Calculated properties

Task: estimate the PBEsol result for Zn3CuPt4 [I4/mmm] (+3% biaxial strain in the (110) plane).
Answer: density of states within about 0.2 eV of the Fermi energy 0.293 states/eV per atom, ΔE vs. the undeformed cell 24.60 meV atom⁻¹ and mean in-plane stress σ_∥ (positive = tensile) 9.253 GPa

Task: estimate the mBEEF result for Cu3Mo [Pmmn].
Answer: density of states within about 0.2 eV of the Fermi energy 0.777 states/eV per atom

Task: estimate the r2SCAN result for GeSi7C2 [Imm2] (+0.75% shear strain between [010] and [001]).
Answer: density of states within about 0.2 eV of the Fermi energy 0.051 states/eV per atom, ΔE vs. the undeformed cell 0.310 meV atom⁻¹ and τ_shear 0.838 GPa

Q: What does r2SCAN give for Lu3O [P6_3/mcm] (+1.6% biaxial strain in the (10-10) plane, other dimensions held)?
A: The density of states within about 0.2 eV of the Fermi energy is 0.841 states/eV per atom and the mean in-plane stress σ_∥ (positive = tensile) is 2.726 GPa.